Crystal	Symmetry	Case	Method	Remark	Formation energy [eV]
Ca3MnN3	Cmcm	neutral Mn vacancy, 56-atom cell, from the pure elements	r2SCAN+rVV10	-	5.4
YAu₄Sn	P4/mmm	neutral Y vacancy defect (Vac_Y), 24 atoms per supercell, pure elements as reference	PBEsol	-	4.0
MgPtPdAg	Pmmm	neutral Ag vacancy defect (Vac_Ag), 32 atoms per supercell, pure elements as reference	r2SCAN	-	1.4
Ta₄W₃Mo₄	C2/m	neutral W vacancy defect (Vac_W) (next to 3 Mo, 3 Ta and 2 W), 44 atoms per supercell, pure elements as reference	SG4	doubtful: it includes the strain energy of another functional's geometry	4.4
ZrGe2Si3N8	Cc	neutral Si-on-Ge antisite (site 1 of 2), 28-atom cell, from the pure elements	PET-OMAD-S+D3(BJ) (machine-learned potential)	-	-2.2
Fe₈Ga	I4/mmm	neutral Ga-on-Fe antisite defect (Ga_Fe) (14-fold site), 27-atom supercell, Ga-rich conditions	r2SCAN	-	-0.2
InGa₂AlP₄	Pmm2	neutral Al vacancy defect (Vac_Al), 32 atoms per supercell, pure elements as reference	PBEsol	-	4.7
Zr₂NbCN₂	I4/mmm	neutral Nb vacancy defect (Vac_Nb), 30 atoms per supercell, pure elements as reference	r2SCAN-L	doubtful: it includes the strain energy of another functional's geometry	2.8
Mg2NbIn	P4/mmm	neutral Mg-on-In antisite, 32-atom cell, from the pure elements	PET-OMat-S (machine-learned potential)	-	0.6
Y3Sc2InN6	P2/m	neutral Sc-on-Y antisite (site 1 of 2), 24-atom cell, from the pure elements	PET-MAD-S 1.6 (machine-learned potential)	-	-0.4
YbNiC₂	Amm2	neutral Yb vacancy defect (Vac_Yb), 32 atoms per supercell, pure elements as reference	r2SCAN	doubtful: it includes the strain energy of another functional's geometry	5.3
V10Si6C	P-31m	neutral V vacancy (site 1 of 3), 34-atom cell, from the pure elements	r2SCAN	-	2.2
Ag5Al3	C2/m	neutral Ag vacancy (site 2 of 3), 24-atom cell, Ag-rich	r2SCAN	-	0.6
Pt2Pd5Al	Pbam	neutral Pd vacancy (site 3 of 3), 32-atom cell, from the pure elements	r2SCAN+SOC	doubtful: it includes the strain energy of another functional's geometry	1.3
Ti₅NbAl₂C₄	P3m1	neutral Ti-on-Al antisite defect (Ti_Al) (next to 6 Al, 3 Nb and 3 Ti), 48 atoms per supercell, pure elements as reference	r2SCAN	-	1.1
YCu₄P₂	P4₂/mnm	neutral Cu-on-Y antisite defect (Cu_Y), 28 atoms per supercell, pure elements as reference	r2SCAN	-	4.2
Mn₂Ni₃Ge	R3̄m	neutral O interstitial (Oᵢ), 24 atoms per supercell, pure elements as reference	r2SCAN	-	-0.8
Cs₂Hg₃Se₄	C2/m	neutral Cs vacancy defect (Vac_Cs), 36 atoms per supercell, pure elements as reference	PBEsol+D3(BJ)	doubtful: it includes the strain energy of another functional's geometry	3.5
Ca₂AgGa₅	P2₁/m	neutral Ag vacancy defect (Vac_Ag), 32 atoms per supercell, pure elements as reference	r2SCAN	-	0.9
CuInCrS4	Imma	neutral Cu-on-Cr antisite, 28-atom cell, from the pure elements	PBEsol	-	2.1
Na₄AgI₅	R3̄m	neutral I vacancy defect (Vac_I) (site 2 of 3), 30 atoms per supercell, pure elements as reference	r2SCAN	-	4.0
Ti₆GaSn₂	P31m	neutral interstitial Sn (Snᵢ), 27 atoms per supercell, pure elements as reference	SCAN+rVV10	doubtful: it includes the strain energy of another functional's geometry	3.8
Na₂PtTe₂	Cmc2₁	neutral Te vacancy defect (Vac_Te) (7-fold site), 30 atoms per supercell, pure elements as reference	r2SCAN	-	2.7
Zr₂TiGeO₈	C2/m	neutral Zr vacancy defect (Vac_Zr), 36 atoms per supercell, pure elements as reference	r2SCAN+rVV10	-	16.7